crystal	symmetry	theory	V/N [Å³ per atom]
Y10Sn3Te3	No. 189	r2SCAN meta-GGA	27.9